Simulation summary

We ran r2SCAN+D3(BJ)+SOC on a (100) slab of TiHf2Mg3N6 in C2/m, no. 12 (19.8 Å film) and found that its ionization potential is 4.03 eV.